r2SCAN predicts that B at the grain boundary of a Σ5 (001) twist bicrystal of fcc Ir (1.35 at/nm² of solute) (remark: this method missed its lab check) has an E_seg at the most stable site (reference: most stable site in bulk Ir, negative = bound) of -1.37 eV.